Simulation summary

Q: What does r²SCAN give for a 2D sheet of CoPd5Br2?
A: The WF is 5.42 eV.